| Formula | Space group | Case | Functional | Remark | Result |
|---|---|---|---|---|---|
| La3Ga3Al8 | Immm | Zn substituting for Ga (12-fold site), 1 in 9 | SG4 | - | density of states within about 0.4 eV of the Fermi level 0.345 states/eV per atom |
| TaNb2MoC2 | P3m1 | Sn substituting for Ta, 1 in 4 | HSEsol | - | density of states within about 0.4 eV of the Fermi level 0.260 states/eV per atom |
| AlIn3N3As | P3m1 | neutral v(N) defect (site 3 of 3), 32 atoms/cell | r2SCAN meta-GGA | - | density of states within about 0.4 eV of the Fermi level 0.123 states/eV per atom |
| V2CGe | R3m | - | r2SCAN+rVV10 | - | density of states within about 0.4 eV of the Fermi level 0.627 states/eV per atom |
| Ga2Fe6N | P4/mmm | Cr(Fe) defect (12-fold site), substitution level 1/24 | r2SCAN meta-GGA | doubtful | density of states within about 0.4 eV of the Fermi level 0.567 states/eV per atom; spin polarisation near the Fermi level -48.85 %; net spin moment of the cell 53.14 μB; largest spin moment on one atom 3.182 μB |
| Fe2Co3Ga | C2/m | - | HSE06 hybrid DFT | - | density of states within about 0.4 eV of the Fermi level 0.322 states/eV per atom; spin polarisation near the Fermi level -27.95 %; largest spin moment on one atom 3.220 μB |
| Nb3N2 | R-3c | - | r2SCAN meta-GGA | - | density of states within about 0.4 eV of the Fermi level 0.428 states/eV per atom |
| La2CoPdC | P4/mmm | - | r2SCAN-L | - | density of states within about 0.4 eV of the Fermi level 0.548 states/eV per atom |
| ZrHf2N | Pnna | neutral Zr(i) defect, 32 atoms/cell | r2SCAN meta-GGA | - | density of states within about 0.4 eV of the Fermi level 0.555 states/eV per atom |
| Mg3Rh3In | R-3m | neutral In-on-Mg antisite, 28-atom cell | HSE06 hybrid DFT | - | density of states within about 0.4 eV of the Fermi level 0.204 states/eV per atom |
| Al4IrCaSi2 | P4/mmm | Pb(Si) defect, substitution level 1/8 | HSE06 hybrid DFT | - | density of states within about 0.4 eV of the Fermi level 0.171 states/eV per atom |
| Nb2PdSe2S4 | C2/m | - | rVV10 | - | density of states within about 0.4 eV of the Fermi level 0.187 states/eV per atom; energy of mixing from PdNb2S6 and PdNb2Se6 in the C2/m structure -9.559 meV/atom |
| Al2Ti | I4_1/amd | Co(Al) defect (next to 8 Al and 4 Ti), substitution level 1/16 | DFT-LDA | - | density of states within about 0.4 eV of the Fermi level 0.520 states/eV per atom |
| Nb3Mo13 | Amm2 | neutral Mo vacancy (site 5 of 7), 32-atom cell | DFT (PBEsol) | - | density of states within about 0.4 eV of the Fermi level 0.633 states/eV per atom |
| Ir16SiO31 | R3 | - | DFT (PBEsol) | - | density of states within about 0.4 eV of the Fermi level 0.587 states/eV per atom |
| Al4RhLaSi2 | P4/mmm | - | HSE06 hybrid DFT | - | density of states within about 0.4 eV of the Fermi level 0.242 states/eV per atom |